Computed values

## Co at the Σ5 (001) twist grain boundary in fcc Cu, substituting for Cu, 1.56 solute atoms per nm²
PBEsol + Landauer transport results
remark: the same calculation in r2SCAN missed its lab check on pure metals' clean boundaries; the functionals differ widely on the added resistance; what a magnetic solute adds depends strongly on the functional; may not be converged
solute contribution to the specific grain boundary resistance: 0.098 fΩ m²
RA product: 0.258 fΩ m²
average probability of electron reflection: 22.3 %
ballistic Landauer conductance per unit area: 0.8630 ×10¹⁵ S/m²

## Si at the Σ5 (310)[001] symmetric tilt boundary in body-centred cubic W, at interstitial sites, 6.3 atoms nm⁻² of solute
PBEsol + SOC + Landauer transport results
remark: the same calculation in r2SCAN missed its lab check on pure metals' clean boundaries; the solute changed the boundary's structure; may not be converged
solute contribution to the specific grain boundary resistance: 0.41 fΩ m²
RA product: 1.65 fΩ m²
average probability of electron reflection: 57.0 %
ballistic Landauer conductance per unit area: 0.3464 ×10¹⁵ S/m²